Q: What does r2SCAN+rVV10 give for Tl3RuCl7 (space group Cm)?
A: The electron DOS effective mass is 13 mₑ, the conduction band effective density of states N_c at room temperature is 1.2e+21 per cm³, the splitting between the lowest CB and the next like-spin CB is 0.00 eV, the m_h is 11 mₑ, the m*_DOS,h is 9.3 mₑ and the effective density of states in the valence band at room temperature is 7.2e+20 per cm³.

Q: What does r2SCAN+rVV10 give for Rb3La2YSe6 (space group C2/m, monoclinic)?
A: The electron DOS effective mass is 1.4 mₑ, the conduction band effective density of states N_c at room temperature is 4.3e+19 per cm³, the E_CB2 − E_CB1 is 0.24 eV, the m_h is 1.0 mₑ, the m*_DOS,h is 1.8 mₑ and the effective density of states in the valence band at room temperature is 6.2e+19 per cm³.

Task: estimate the r2SCAN result for Ac2O2(O2) (space group C2/m, monoclinic).
Answer: electron DOS effective mass 1.5 mₑ, conduction band effective density of states N_c at room temperature 4.8e+19 per cm³, E_CB2 − E_CB1 1.09 eV, m_h 2.9 mₑ, m*_DOS,h 5.2 mₑ and effective density of states in the valence band at room temperature 3e+20 per cm³

Task: estimate the r2SCAN+rVV10 result for C12H10CoN4O6V2 (space group P-1, triclinic).
Answer: electron DOS effective mass 11 mₑ, conduction band effective density of states N_c at room temperature 9.2e+20 per cm³, splitting between the lowest CB and the next like-spin CB 0.05 eV, m*_DOS,h 14 mₑ, effective density of states in the valence band at room temperature 1.3e+21 per cm³ and energy separation to the next valence band of the same spin 0.04 eV

Task: estimate the r2SCAN result for Ba2BiNbO6 (space group C2/m, monoclinic).
Answer: electron DOS effective mass 0.66 mₑ, conduction band effective density of states N_c at room temperature 1.4e+19 per cm³, E_CB2 − E_CB1 0.21 eV, m_h 0.43 mₑ, m*_DOS,h 0.85 mₑ and effective density of states in the valence band at room temperature 2e+19 per cm³

Q: What does r2SCAN+U give for Fe2O(PO4) (space group Pnma)?
A: The electron DOS effective mass is 27 mₑ, the conduction band effective density of states N_c at room temperature is 3.5e+21 per cm³, the splitting between the lowest CB and the next like-spin CB is 0.00 eV, the m_h is 25 mₑ, the m*_DOS,h is 10 mₑ and the effective density of states in the valence band at room temperature is 7.9e+20 per cm³.

Q: What does r2SCAN give for Tl2PbMnO6 (space group R3, rhombohedral)?
A: The electron DOS effective mass is 0.83 mₑ, the conduction band effective density of states N_c at room temperature is 1.9e+19 per cm³, the splitting between the lowest CB and the next like-spin CB is 0.07 eV, the m_h is 1.7 mₑ, the m*_DOS,h is 2.3 mₑ and the effective density of states in the valence band at room temperature is 8.7e+19 per cm³.

Q: What does r2SCAN give for LiEu2(CN2)Br3 (space group Fd-3m, cubic)?
A: The electron DOS effective mass is 0.61 mₑ, the conduction band effective density of states N_c at room temperature is 1.2e+19 per cm³, the splitting between the lowest CB and the next like-spin CB is 0.00 eV, the energy separation to the opposite-spin conduction band minimum is 0.42 eV, the m*_DOS,h is 43 mₑ and the effective density of states in the valence band at room temperature is 7.1e+21 per cm³.

Task: estimate the r2SCAN+U result for Ra2MnUO6 (space group Fm-3m, cubic).
Answer: electron DOS effective mass 22 mₑ, conduction band effective density of states N_c at room temperature 2.7e+21 per cm³, splitting between the lowest CB and the next like-spin CB 0.72 eV, energy separation to the opposite-spin conduction band minimum 0.18 eV, m_h 2.4 mₑ and m*_DOS,h 9.1 mₑ

Task: estimate the r2SCAN+rVV10 result for CdGaAlSe3S (space group P1, triclinic).
Answer: electron DOS effective mass 0.22 mₑ, conduction band effective density of states N_c at room temperature 2.5e+18 per cm³, E_CB2 − E_CB1 0.77 eV, m_h 1.1 mₑ, m*_DOS,h 3.2 mₑ and effective density of states in the valence band at room temperature 1.5e+20 per cm³

Q: What does r2SCAN+rVV10 give for K3CePu2Se6 (space group C2/m, monoclinic)?
A: The electron DOS effective mass is 10 mₑ, the conduction band effective density of states N_c at room temperature is 8e+20 per cm³, the splitting between the lowest CB and the next like-spin CB is 0.02 eV, the energy separation to the opposite-spin conduction band minimum is 1.00 eV, the m*_DOS,h is 18 mₑ and the effective density of states in the valence band at room temperature is 1.9e+21 per cm³.

Task: estimate the r2SCAN+U result for Tl2CdMnF6 (space group Fm-3m, cubic).
Answer: electron DOS effective mass 0.59 mₑ, conduction band effective density of states N_c at room temperature 1.1e+19 per cm³, splitting between the lowest CB and the next like-spin CB 0.19 eV, m_h 1.7 mₑ, m*_DOS,h 3.1 mₑ and effective density of states in the valence band at room temperature 1.4e+20 per cm³